Calculated properties

transition-state theory on ωB97M-V//r2SCAN+rVV10 gives (dimethylamino)trimethylsilane adsorbed on β-Si3N4(0001) with 6.0 Si-H and 6.0 NH per nm² (1.50 nm² cell, gas at 10 Pa) (remark: not checked against measurements) a log10 of the equilibrium fractional coverage by the intact molecule at 250 °C, ignoring reactions of -7.9.
transition-state theory on r2SCAN+rVV10 gives bis(ethylcyclopentadienyl)ruthenium adsorbed on a full inhibitor layer of (dimethylamino)trimethylsilane (bound by SiMe3(NMe2) + H* → SiC3H9* + C2H7N; 0.7 per nm²) on methylated amorphous SiO2 (a model of SiOCH), with 2.8 Si-CH3 and 1.4 OH per nm² (1.45 nm² cell, gas at 10 Pa) (remark: not checked against measurements; one patch of a glass that a learned potential made; the slab may have a lower form; with estimated vibrations) a log10 of the equilibrium fractional coverage by the intact molecule at 250 °C, ignoring reactions of -8.2.
transition-state theory on optB88-vdW//r2SCAN+rVV10 gives HfCl4 adsorbed on a full inhibitor layer of methanethiol (bound by MeSH → CH3S* + ½ H2; 8.1 per nm²) on clean (110) facet of W (1.48 nm² supercell, gas pressure 10 Pa) (remark: not checked against measurements; with estimated vibrations) a log10 of the equilibrium fractional coverage by the intact molecule at 250 °C, ignoring reactions of -8.0.
transition-state theory on r2SCAN+rVV10 gives tricarbonyl(trimethylenemethane)ruthenium adsorbed on a full inhibitor layer of C6H6 (bound by C6H6 → C6H6*; 2.5 per nm²), less one molecule per cell, on clean (0001) facet of Ru (1.57 nm² supercell, gas pressure 10 Pa) (remark: not checked against measurements; with estimated vibrations) a log10 of the equilibrium fractional coverage by the intact molecule at 250 °C, ignoring reactions of 0.0.
transition-state theory on rev-vdW-DF2//r2SCAN+rVV10 predicts that bis(ethylcyclopentadienyl)ruthenium adsorbed on a full inhibitor layer of HCOOH (bound by HCOOH → CHO2* + ½ H2; 5.6 per nm²) on clean TiN(100) surface (1.78 nm² supercell, gas pressure 10 Pa) (remark: not checked against measurements; with estimated vibrations) has a log10 of the equilibrium fractional coverage by the intact molecule at 250 °C, ignoring reactions of -8.4.
transition-state theory on r2SCAN+rVV10 gives bis(ethylcyclopentadienyl)ruthenium adsorbed on amorphous HfO2 with 6.7 OH per nm² (1.19 nm² cell, gas at 10 Pa) (remark: not checked against measurements; crowded by its periodic images; one patch of a glass that a learned potential made) a log10 of the equilibrium fractional coverage by the intact molecule at 250 °C, ignoring reactions of -1.1.
transition-state theory on r2SCAN+rVV10 predicts that MoO2Cl2 adsorbed on a full inhibitor layer of trichloro(propyl)silane (bound by Si(nPr)Cl3 + H* → SiC3H7Cl2* + HCl; 2.7 per nm²) on amorphous Al2O3 surface bearing 7.2 OH groups per nm² (1.11 nm² supercell, gas pressure 10 Pa) (remark: not checked against measurements; one patch of a glass that a learned potential made; the slab has a lower form; with estimated vibrations) has a log10 of the equilibrium fractional coverage by the intact molecule at 400 °C, ignoring reactions of -7.9.
transition-state theory on rev-vdW-DF2//r2SCAN+rVV10 predicts that C6H6 adsorbed on clean (110) facet of Mo (1.12 nm² supercell, gas pressure 10 Pa) (remark: this method missed its lab check on desorption) has a log10 of the equilibrium fractional coverage by the intact molecule at 250 °C, ignoring reactions of 0.0.